DFT results

compound, system, method, remark, Ga 2p CLS vs. the same atom with the defect absent [eV], initial-state term of ΔE_B(Ga 2p) relative to the same atom in the defect-free model [eV], contribution of final-state screening to the gallium 2p XPS shift compared with the same atom without the defect [eV]
slab of GaN with SiO2-covered polar faces, Ga atom (bonded to 3 O at 1.77 to 1.95 Å and 1 N at 1.95 Å; 2.4 Å from the defect's centre; 1.2 Å into the amorphous SiO2 from the interface at the N face (000-1) of GaN) at interstitial H (charge +1; 3.4 Å into the amorphous SiO2 from the interface at the N face (000-1) of GaN) in a stack, PBEsol ΔSCF on HSE06 geometries, atoms' shifts narrowly missed their lab check; one small model of the interface, 1.28, 1.35, -0.07